Q: What does BEEF-vdW give for ZrPt2Ni [I4/mmm, no. 139]?
A: The electronic DOS in a window of about ±0.4 eV centered on the Fermi energy is 0.750 states/eV per atom.

Task: estimate the LDA result for MgYPd4SnPb [C2/m, no. 12] (at 20 GPa).
Answer: electronic DOS in a window of about ±0.4 eV centered on the Fermi energy 0.392 states/eV per atom